Calculated properties

Compound & Space group & Method & Computed bandgap energy [eV] \\
\hline
La3ZnAlS7 & P63, No. 173 & HSE06 & 3.32 \\
K3Na2SnAs3 & Cmce, No. 64 & HSE06 & 1.37 \\
Li3B7O12 & P-1, No. 2 & HSE06 & 7.46 \\
C16H14CdO7 & P-1, No. 2 & HSE06 & 3.69 \\